DFT results

r2SCAN gives AlMoTaTi (space group F-43m) (remark: doubtful: the average over energy may be far from the value at the Fermi level itself, and can even change the other way) a density of states within about 0.2 eV of the Fermi level of 0.281 states/eV per atom.

HSE06 predicts that HfSi (space group Pnma) (on the lattice of TiSi) has a density of states within about 0.2 eV of the Fermi level of 0.119 states/eV per atom.